Calculations on As substituting for Pb in PtPb2 (I4/mcm) (1 in 16) with PBEsol yield a substitution energy of 0.3 eV.
Calculations on a P-on-As substitution (P_As) (4-fold site) in Ca₂MgRh₄As₃ (P4̄m2, no. 115) (1 in 12) with PBEsol (remark: doubtful: the cell isn't fully relaxed) yield a substitution energy of -0.6 eV.
Calculations on a vanadium-on-Se substitution in magnesium selenate (I4̄, no. 82) (1 in 8) with HSE06 (remark: doubtful: it includes the strain energy of another functional's geometry) yield a substitution energy of -3.7 eV.
Calculations on a P-on-Ge substitution (P_Ge) (site 2 of 7) in SnGe₁₁ (R3, no. 146) (1 in 44) with LDA (remark: doubtful: it includes the strain energy of another functional's geometry) yield a substitution energy of 0.5 eV.
Calculations on a Ca-on-Mg substitution (Ca_Mg) in Mg₂In₉Sn (P4/mmm, no. 123) (1 in 4) with optPBE-vdW (remark: doubtful: it includes the strain energy of another functional's geometry) yield a substitution energy of -1.1 eV.
Calculations on a Hf-on-Zr substitution (Hf_Zr) in Zr₂Pd₉Cu (P4/mmm, no. 123) (1 in 4) with r2SCAN yield a substitution energy of -0.1 eV.
Calculations on a Zn-on-Al substitution (Zn_Al) in 211 MAX phase Ta₂AlC (1 in 8) with PBEsol yield a substitution energy of 0.5 eV.
With SOGGA, we obtain for a Se-on-Br substitution (Se_Br) in InSb₂O₄Br (P4/mmm, no. 123) (1 in 4) (remark: doubtful: it includes the strain energy of another functional's geometry) a substitution energy of 1.8 eV.
Calculations on an Al-on-Ga substitution (Al_Ga) in MgGa₂SnAs₄ (I4̄2m, no. 121) (1 in 8) with AM05 (remark: doubtful: it includes the strain energy of another functional's geometry) yield a substitution energy of -0.2 eV.
With SOGGA11, we obtain for a Sn-on-Fe substitution (Sn_Fe) (next to 8 Fe) in gupeiite (triiron silicide) (1 in 24) (remark: doubtful: it includes the strain energy of another functional's geometry) a substitution energy of 1.8 eV.
With SevenNet-0 (machine-learned potential), we obtain for a Zn-on-Pd substitution (Zn_Pd) in VPd₁₂ (Im3̄, no. 204) (1 in 24) a substitution energy of -1.0 eV.
With r2SCAN+D3(BJ), we obtain for a Li-on-Ti substitution (Li_Ti) in ZrTiSe₄ (P2/m, no. 10) (1 in 4) a substitution energy of 3.5 eV.
Calculations on a Br-on-S substitution (Br_S) (site 2 of 7) in Ta₃WS₇Se (Cm, no. 8) (1 in 21) with rVV10 yield a substitution energy of -0.1 eV.
Calculations on a Ta-on-Bi substitution (Ta_Bi) in trirutile-type MgBi₂O₆ (1 in 8) with r2SCAN+rVV10 yield a substitution energy of -7.5 eV.
Calculations on Se substituting for S in Zr2PdS4 (I41/amd) (1 in 16) with LDA (remark: doubtful: it includes the strain energy of another functional's geometry) yield a substitution energy of 0.8 eV.
With PET-OMAD-S (machine-learned potential), we obtain for an As-on-P substitution (As_P) in Ba₈Pd₃P (R3̄m, no. 166) (1 in 4) a substitution energy of -0.1 eV.